Simulation summary

[r²SCAN-L] rock-salt TiN (Fm-3m), +1.2% shear strain between [001] and [110]: N(E) within ~0.2 eV of E_F = 0.433 states/eV per atom, average v_F = 6.819 10⁵ m/s, strain energy per atom = 0.735 meV per atom, shear stress τ = 2.079 GPa
[PBEsol] tetragonal Ti2ZrScAs2 (I4mm, #107): N(E) within ~0.2 eV of E_F = 0.746 states/eV per atom, G_VRH = 76.39 GPa, polycrystalline Young's modulus (Hill) = 191.9 GPa, c11 = 194.0 GPa, c12 = 114.9 GPa, c13 = 75.12 GPa